## orthorhombic Ag5ZnGa2 in No. 55
DFT-r2SCAN results
absorption of a small sphere in water (400 to 700 nm): 19 μm²/μm³
absorption of a small sphere in water (700 to 1350 nm): 1.3 μm²/μm³

## orthorhombic Ta3WRu2 in No. 74
DFT-r2SCAN results
absorption of a small sphere in water (400 to 700 nm): 8.4 μm²/μm³
absorption of a small sphere in water (700 to 1350 nm): 3.3 μm²/μm³